Simulation summary

With r2SCAN+rVV10, we obtain for GdDyS2Br2 in Pmm2 a net magnetisation (Dy-4f moments not included) of 0.00 μB per formula unit.

Calculations on GdDyBr6 in C2 with r2SCAN+rVV10 yield a net magnetisation (Dy-4f moments not included) of 7 μB per formula unit and a net magnetisation with the 4f moments on Dy omitted of 0.29 T.